Formula & Case & Method & Remark & Segregation energy from the film's middle (negative if favorable) [eV per N] \\
\hline
freestanding (001)-oriented HfO$_2$ thin film 6 cation layers thick, cut from the ferroelectric orthorhombic Pca2_1 phase & polar axis c, 1×2 cell, with 2 × (OH⁻ added on the positive face and H⁺ added on the negative face), doped with 1 N for O and 1 F for O per 52 Å² cell, dopants in the outermost cation layer at the polarization's positive face & r2SCAN+rVV10 & this method missed its lab check; includes a lasting rearrangement of the host & -1.142 \\